Calculated properties

| Compound | System | Theory | Remark | Distance from O to its nearest bonded Sn neighbour [Å] | Longest O-Sn bond distance [Å] | Distance from surface O to the bonded Ga atom of the adsorbate [Å] |
|---|---|---|---|---|---|---|
| hydroxylated rutile SnO2(110), with 4.7 terminal OH and 4.7 bridging OH per nm² | surface O atom (bonded to 2 Sn, and to Ga of the adsorbate; 0.7 Å below the adsorbate-free surface's top heavy atom; one of 2 alike) beside the adsorbed product of the step O-H* + O-GaEt2* → (O)2GaEt* + C2H6 (earlier: GaEt3 binds at O-H and loses Et as C2H6), coverage 0.78 per nm² | r2SCAN+rVV10 | the product may have lower forms | 2.04 | 2.06 | 2.17 |